| Compound | Space group | Case | Method | Remark | Result |
|---|---|---|---|---|---|
| AlSCl | P3m1, trigonal | 2D slab, layer count 3 | SG4 | doubtful | E_vac − E_CBM 6.95 eV |
| ordered Mn2Ga0.5Al2.5(010) | C2/m, monoclinic | 7.9 Å thin film | WC | - | vacuum work function 4.33 eV |
| InGaS2 | P21/m | (010) surface, 11.0 Å film | HSE | - | theoretical VBM–CBM gap 1.78 eV |
| Ag3Cu | P4/nmm | (100) surface, 7.1 Å film | r²SCAN | - | surface energy per unit area 1.17 J/m^2 |